{"compound": "SiBCN (amorphous, 8 at% H, model formula Si28B24N54C8H10)", "system": "reaction B-C + H2O → B-OH + H-C of one molecule with one B-C bond, at one 1.55 Å bond picked as typical, with the attacked B bonded to 2 N and 1 C, and the leaving C to 2 B and 2 Si at angles of 99°, 111° and 118° to the bond, with the molecule beside it, before it reacts", "method": "r2SCAN+rVV10", "remark": "the glass is a bond-switching model", "partial charge of the attacked boron from Bader analysis [e]": 2.20, "leaving C Bader charge [e]": -2.73, "Bader charge on the O atom of the molecule [e]": -1.26, "Bader charge q(H) of the transferred atom [e]": 0.62}